r²SCAN+rVV10 predicts that an Al atom (bonded to H and 2 C, and to O of the surface) of intact adsorbed AlHMe2 on amorphous SiO2 with 4.1 OH per nm² (coverage 0.69 per nm²) (remark: one small patch, and a learned potential made the glass; the surface is metastable, as it has a lower form; at best metastable, as a reacted form is lower) has a d(Al–H) of 1.65 angstrom, a minimum bond distance r_min(Al–C) of 1.95 angstrom, a d_max(Al–C) of 1.96 angstrom, an adsorbate–substrate bond distance d(Al–O) of 1.97 angstrom and a height relative to the topmost heavy atom of the surface before adsorption of 1.6 angstrom.
LAK on r²SCAN geometries predicts that an O atom (bonded to 1 In, 1 Ga and 1 Zn; to 2 In, 1 Ga and 1 Zn without the defect; 3.53 Å from the defect) at an O vacancy holding two H (charge 0; as two H on metals; the missing O was bonded to 2 In and 1 Zn; nearest metals In at 2.1 Å, In at 2.5 Å, Zn at 2.5 Å, Zn at 2.6 Å and Zn at 3.7 Å) in amorphous InGaZnO4 of low density (4.75 g/cm³) (remark: such values missed their lab check; a learned potential made the glass) has a ¹⁷O quadrupolar coupling constant C_Q of 3.88 MHz.